formula	case	theory	remark	electric quadrupole interaction constant C_Q(⁶⁷Zn) [MHz]
amorphous InGaZnO4 (cooled at 270 K/ps)	Zn atom (bonded to 4 O; 3.23 Å from the defect) at an O vacancy (charge +2; the missing O was bonded to 1 In, 1 Ga and 2 Zn; nearest metals In at 2.4 Å, Zn at 2.4 Å, Ga at 2.6 Å, Zn at 3.0 Å and Zn at 3.2 Å)	LAK on r2SCAN geometries	such values missed their lab check; a learned potential made the glass	-20.6